DFT results

β-Ga2O3 (space group C2/m) doped with 3.2×10²¹ cm⁻³ Bi (8.33% substitution on the Ga sublattice) (periodic array of neutral dopants, site beside 6 O, at the undoped r2SCAN lattice, no spin-orbit coupling) was studied in TASK on r2SCAN geometries (remark: not checked against measurements), where its calculated mean position of the Bi s gap level above E_VBM equals 1.42 eV, its calculated Bi s gap-state band bottom, measured from the valence-band maximum equals 1.11 eV, its calculated Bi s in-gap band maximum above the valence-band maximum equals 1.56 eV, its Bi s gap-state filling equals 100 % and its share on Bi of the Bi s level in the gap equals 27 %.